Formula, Symmetry, System, Method, Remark, Principal ²⁷Al hyperfine coupling of smallest magnitude [MHz], Principal ²⁷Al hyperfine coupling of second-largest magnitude [MHz], Largest-magnitude principal component of A(²⁷Al) [MHz]
theta-Al2O3, -, "hafnium-vacancy pair (Hf_Al–Va_Al), charge 0, spin 1, on the Al site with 4 O at a mean 1.77 Å and the Al site with 4 O at a mean 1.77 Å, about Cs symmetry, nucleus: Al with 6 O at 1.86 to 2.02 Å, 1.89 Å from the atom with the most spin, mean of 2 alike", HSE06, the ground state is unsure; the isotropic part lacks core polarization, -9.74, -11.4, -11.5
wurtzite AlN, P63mc, "silicon-zirconium pair (Si_Al–Zr_Al), charge +1, spin 1/2, about C1 symmetry, nucleus: Al with 4 N at 1.87 to 1.92 Å, 2.99 Å from the atom with the most spin", HSE06, the isotropic part lacks core polarization, 23.7, 24.6, 24.9
alpha-quartz SiO2, -, "aluminum-sulfur pair (Al_Si–S_O), charge 0, spin 1/2, about C1 symmetry, nucleus: Al with 3 O at 1.69 to 1.71 Å and 1 S at 2.33 Å, part of the defect, 2.33 Å from the atom with the most spin", HSE06, the isotropic part lacks core polarization, -13.3, -13.6, -13.9
cubic diamond (C), -, "aluminum-oxygen pair (Al_C–O_C), charge -2, spin 1/2, about C1 symmetry, nucleus: Al with 1 O at 1.64 Å and 4 C at 1.81 to 2.21 Å, part of the defect, 2.5 Å from the atom with the most spin", HSE06, the isotropic part lacks core polarization, -5.15, -9.39, -9.92